Simulation summary

We ran r2SCAN on an O atom (bonded to 1 Ga and 3 Zn; to 1 Ga and 2 Zn without the defect; 3.77 Å from the defect) at interstitial H (charge +1; as a hydroxyl; nearest metals Ga at 2.4 Å, Zn at 2.5 Å, In at 2.9 Å, Zn at 2.9 Å and Zn at 3.0 Å) in amorphous InGaZnO4 of low density (5.24 g/cm³) (remark: such values missed their lab check; a learned potential made the glass; includes a lasting rearrangement of the glass) and found that its ¹⁷O quadrupolar coupling constant C_Q is -4.44 MHz and its ηQ is 0.44.